Within rev-vdW-DF2//r2SCAN+rVV10, the removal of one surface atom as SiF(g) on Si(100)-(2×1) slab, one OH plus one H per dimer, every OH on the same row side, after F substitution of 0.8 OH per square nanometre (surface area of 1.18 nm² per cell) (remark: not checked against measurements; an upper bound) is found to have an E$_{removal}$ (easiest site found, any ligands from the surface) of 5.76 eV.

The removal of one surface atom as AlO(g) on initially bare Al(100), after adsorbing 18.9 O per nm² (1.27 nm² cell) was studied in rev-vdW-DF2//r2SCAN+rVV10 (remark: not checked against measurements; a rebuilt layer, which a real surface needn't reach; an upper bound), where its E$_{removal}$ (easiest site found, any ligands from the surface) equals 6.02 eV.

The removal of one surface atom as CuBr(g) on bare Cu(110) following bromine adsorption, 1.4 × 10¹⁴ cm⁻² Br added (surface area of 0.72 nm² per cell) was studied in r2SCAN+rVV10 (remark: not checked against measurements; an upper bound), where its E$_{removal}$ (easiest site found, any ligands from the surface) equals 4.45 eV.

Within rev-vdW-DF2//r2SCAN+rVV10, the removal of one surface atom as HfF4(g) on initially bare amorphous HfO2, after replacing 5.0 O per nm² by 2 F each (1.20 nm² cell) (remark: not checked against measurements; a rebuilt layer, which a real surface needn't reach; an upper bound; one patch of a glass that a learned potential made) is found to have an E$_{removal}$ (easiest site found, any ligands from the surface) of 2.84 eV.